Computed values

compound	symmetry	system	functional	remark	result
cesium rubidium rhodium oxide Cs3RbRhO4	Cm	-	HSE06	-	density ρ 4.941 g/cm³; mean nearest-neighbour distance 2.353 angstrom; unit cell dimension a 10.42 angstrom; b-axis lattice constant 6.680 angstrom; c-axis lattice parameter 6.734 angstrom; ∠(a, c) of the conventional cell 111.0 °
intermetallic Rh5Ni4	I4/mmm	(0 0 1) face, d_slab = 3.6 Å	r2SCAN	-	spin polarisation near the Fermi level -43.82 %; largest local magnetic moment (spin contribution) 1.069 μ_B
intermetallic RuNi	P3m1	(11-20) face, d_slab = 3.9 Å	PBEsol	-	density of states within about 0.2 eV of the Fermi energy 1.736 states/eV per atom; spin polarisation near the Fermi level -18.20 %; largest local magnetic moment (spin contribution) 0.681 μ_B
intermetallic FeCo3Ni3	R3m	-	optPBE-vdW	doubtful: it includes the strain energy of another functional's geometry	formation energy 0.04 eV atom⁻¹
ordered Cd0.5Zn0.5O	Cm	In_Cd (site 4 of 4), substituted fraction x = 1/8	HSE06	-	calculated maximum bandgap in the neighbourhood of the Fermi energy 1.116 eV; calculated HOMO-LUMO gap 0.000 eV
intermetallic BaIrGa2	P63/mmc	-	HSEsol	-	density of states within about 0.4 eV of the Fermi energy 0.568 states/eV per atom
Bi2O2Te	I4/mmm	Ga_Bi, substituted fraction x = 1/10	PBEsol	-	density of states within about 0.4 eV of the Fermi energy 0.070 states/eV per atom
hafnium niobium nitride HfNb2N	P4/nmm	(1 0 0) face, d_slab = 9.7 Å	mBEEF	-	work function Φ 3.48 eV
ordered SnS0.5Se1.5	Cm	atomically thin sheet, 2L	r2SCAN+D3(BJ)	-	calculated E_g 1.06 eV
L12 TaCo3	-	Na_Ta, substituted fraction x = 1/8	rev-vdW-DF2	-	density of states within about 0.4 eV of the Fermi energy 1.296 states/eV per atom
Ti3AlN2 MAX phase	-	V_Ti[0] (6-fold site), simulation box of 48 atoms	vdW-DF2	-	density of states within about 0.4 eV of the Fermi energy 0.474 states/eV per atom
intermetallic Ag2In5Sn	Cm	(0 1 0) face, d_slab = 4.8 Å	HSE06	doubtful: it includes the strain energy of another functional's geometry	surface energy σ 0.45 J m⁻²